Calculated properties

Formula  Symmetry  Theory  Result
magnesium palladium fluoride (MgPdF<sub>6</sub>)  #225  DFT-HSE06  calculated lowest direct bandgap 3.791 eV
lutetium zirconium selenide (Lu<sub>2</sub>Zr<sub>2</sub>Se<sub>7</sub>)  #227  DFT-PBEsol  V/N 25.7 Å³/atom